Calculated properties

[r2SCAN] triclinic AgFeV2O7 (P-1), (010) slab: surface energy σ = 0.37 J/m2
[r2SCAN] orthorhombic disilver sulfide (Cmcm): formation energy = -0.13 eV atom⁻¹; vs experiment: Ag2S (P21/c): formation enthalpy = -32.6 kJ/mol